Computed values

formula, system, method, bond-breaking W···C distance [Å], Mayer bond order for the W-C bond being cleaved, bond-breaking H···O distance [Å], Mayer bond order for the H-O bond being cleaved, bond-forming W···O distance [Å], Mayer bond order of the incipient W···O bond
transition state of the gas-phase protolysis WH2Cp2 + CH3CH2OH → WH2(CH3CH2O)Cp + CpH, on the singlet surface, ωB97X-D3(BJ), 2.14, 2.17, 1.24, 0.39, 2.10, 0.58